Computed values

- AgPO3 (silver metaphosphate) in C2/m, #12, on the lattice of AgAsO3: mBJ calculated energy gap 2.19 eV
- antifluorite magnesium silicide, +2% uniaxial strain along [111], other dimensions held: DFT-HSE06 calculated energy gap 0.53 eV; vs lab value: unstrained Mg2Si (cubic, Fm-3m): band gap = 0.77 eV
- HfTa2N in P4/nmm: DFT-HSE06 K_0 229 GPa
- SrIn2O4 in P21/m: DFT-PBEsol calculated minimum direct band gap 2.191 eV; vs lab value: SrIn2O4 (tunnel structure, Pnma): band gap = 3.6 eV
- LiCdPSe4 in I-4, #82: DFT-PBEsol formation enthalpy -0.46 eV atom⁻¹
- AlIn3PAs3 in Cm, #8: DFT-r2SCAN mean atomic volume 21.2 A^3/atom
- NiAs-type SnCu: MS2 average DOS within approximately ±0.2 eV of the Fermi level 0.298 states/eV per atom, average v_F 11.47 10⁵ m/s
- AuPAs in P3m1, #156: DFT-PBEsol lowest ω_opt(Γ) (< 0 if imaginary) 127.7 cm-1